Calculated properties

## α-cristobalite SiO2 (101) with silanol number α_OH = 4.9 nm⁻² (single silanols), Hf atom (in C10H25HfN2O; bonded to O and 2 N, and to 2 O of the surface) of the adsorbed product of the step O-Hf(NEtMe)3* + tBuOH → O-Hf(NEtMe)2(OtBu)* + HNEtMe (earlier: Hf(NEtMe)4 binds at O-H and loses NEtMe as HNEtMe), 0.61 nm⁻² coverage
r2SCAN+rVV10 results
remark: the product may have lower forms
length of the Hf–O bond: 2.00 Å
shortest Hf–N bond length: 2.02 Å
maximum Hf–N bond length: 2.05 Å
d_min(Hf_ads–O_surf): 1.98 Å
longest Hf–O(surf) bond length: 2.53 Å
height relative to the topmost heavy atom of the surface before adsorption: 1.4 Å

## [Zr(HPO4)(H2PO4)(OH)(H2O)5] species in an aqueous medium, dodecahedral, singlet, ligand bound by 2 phosphoryl O, protonated at phosphoryl O ×3; ligand, in any protonation state: phosphate
B3LYP-D4/C-PCM with 12 explicit outer waters results
average distance from zirconium to the bound phosphoryl oxygen: 2.101 Å
mean Zr–O(hydroxido) bond length: 2.083 Å
average Zr–O_w bond distance: 2.322 Å
number of hydrogen bonds accepted from the solute by outer-shell water molecules: 7
number of HOH···solute hydrogen bonds from the outer waters: 7

## water-induced Ga–As bond scission in aqueous Ga(OH)2(H2O)-AsH2 (a molecular model of GaAs), hydrolysis in pure water, 6 additional explicit water molecules
r2SCAN-D4/SMD//B3LYP-D4 results
remark: this method missed its lab check; in ωB97M-V/SMD it lies below a neighboring minimum, so is no barrier from that side; includes the metal's uptake of water; the metal may hold too few waters
Gibbs energy at 25 °C of the second transition state, where the gallium–arsenic bond breaks, referenced to infinitely separated reactants: -5.5 kJ mol⁻¹

## bare Ru(0001), reaction HfCp(NMe2)3 → C11H22HfN3* + H* (by C-H scission; HfCp(NMe2)3 = (cyclopentadienyl)tris(dimethylamido)hafnium) at a full inhibitor layer of pivalic acid (bound by tBuCOOH → C5H9O2* + ½ H2; 3.8 per nm²), 1.57 nm² cell, gas at 10 Pa
transition-state theory on optB88-vdW//r2SCAN+rVV10 results
remark: not checked against measurements; with estimated vibrations
Arrhenius E_a of the reaction from the adsorbed state at 250 °C: 1.96 eV
log10 of the rate constant from the adsorbed state in s⁻¹ at 250 °C: -10.5
log10 of the reactive sticking coefficient at 250 °C: -22.7

## α-Al2O3(0001) (initially bare) after replacement of 7.3 O/nm² with 2 F per O, reaction O(surface) + 2 HF(g) → 2 F(surface) + H2O(g), 1.37 nm² supercell
HSE06//r2SCAN+rVV10 results
remark: not checked against measurements; a rebuilt layer, which a real surface needn't reach
integral reaction energy at this coverage, averaged from zero coverage: -2.13 eV
mean reaction energy between 5.1 nm⁻² and this coverage: -1.47 eV

## Si (space group Fd-3m), shear displacement of 1/2[1-10] across the (111) slip plane, shuffle set, normal strain of −3% (negative = compressive), energies as enthalpies at that constant normal stress
r²SCAN results
magnitude of the slip vector: 3.850 Å

## the reaction MoO(NH)Cl4* → MoO(HCl)NCl3* on Mo/N-terminated β-Mo2N(001)
harmonic transition-state theory on RPBE//rev-vdW-DF2 results
remark: the barrier may be too low, as DFT didn't follow the whole path
log10 k_fwd (s⁻¹) at 200 °C: 0.0
log10 k_fwd (s⁻¹) at 300 °C: 2.3
log10 k_fwd (s⁻¹) at 400 °C: 4.0
lg(k_rev/s⁻¹) at 300 °C: 0.7

## monoclinic HfO2(010) sandwiched between TiN(001) electrodes with an excess of 7.5 O atoms/nm², La on Hf's site (3.0 Å into the monoclinic HfO2(010) from the electrode's outer plane; nearest its centre are La at 0.0 Å, O at 2.3 Å and O at 2.3 Å) in a stack
PBEsol on r2SCAN geometries results
remark: atoms' shifts narrowly missed their lab check; one small model of the interface; includes a wider rearrangement of the stack
initial-state shift in the 4f binding energy of one hafnium atom caused by the defect centered 3.5 Å away: -0.05 eV
initial-state shift in the 4f binding energy of one hafnium atom caused by the defect centered 3.6 Å away: -0.24 eV
initial-state shift in the 1s binding energy of one oxygen atom caused by the defect centered 3.7 Å away: 0.15 eV

## the reaction NiO* → Ni* + O* on Ni(111)
rev-vdW-DF2 results
remark: this method missed its lab check; the saddle has no imaginary mode on a rigid slab
reaction barrier measured from the adsorbed reactant: 0.10 eV

## As-for-N substitution at the (10-10) 180° domain wall of wurtzite-structure AlN, IDB*-type inversion domain wall (zigzag), defect in the 0 charge state, areal defect density 1/185 Å⁻², flat-wall migration
LDA on r2SCAN+rVV10 geometries results
remark: not checked against measurements
activation energy for the domain wall to step through the defect (easier direction): 5.613 eV
energy barrier for the DW to step through the point defect, hard direction of motion: 5.725 eV
overall migration barrier of the domain wall past the defect in the easier direction: 5.837 eV
overall energy barrier for the domain wall to pass the defect, harder direction: 5.842 eV
total barrier to moving the same area of domain wall with no defect present: 5.791 eV

## amorphous Si2N2O functionalized with NH2 at 1.7/nm², OH at 3.4/nm² and NH at 3.4/nm², reaction Hf(NMe2)4 → HfC8H24N4(H)* (in which the surface's O-H bond parts, with what it took from the surface in brackets; Hf(NMe2)4 = tetrakis(dimethylamido)hafnium), 10 Pa gas pressure, 1.18 nm² cell
transition-state theory on rev-vdW-DF2//r2SCAN+rVV10 results
remark: this method missed its lab check on sticking probabilities; crowded by its periodic images; from a constrained structure, not a true saddle; its edge-sharing tetrahedra may be unusually reactive; one patch of a glass that a learned potential made; the adsorbed molecule has a nearly broken bond; the product can fall back, so it assumes a further step that takes 1 s; the slab has a lower form; with estimated vibrations
log10(r_net / s⁻¹) per site at 150 °C, competing reactions neglected: -7.7
log10(r_net / s⁻¹) per site at 250 °C, competing reactions neglected: -10.3
log10(r_net / s⁻¹) per site at 350 °C, competing reactions neglected: -12.1
log10(r_net / s⁻¹) per site at 450 °C, competing reactions neglected: -13.4

## InGaZnO4 (amorphous), O atom (bonded to 3 In and 1 Zn; 3.33 Å from the defect) at an O vacancy (charge 0; the missing O was bonded to 3 In and 1 Ga; nearest metals In at 1.8 Å, In at 2.0 Å, In at 2.2 Å, Ga at 2.4 Å and Ga at 3.3 Å)
HSE06 on r2SCAN geometries results
remark: such values missed their lab check; a learned potential made the glass
¹⁷O C_Q: -2.75 MHz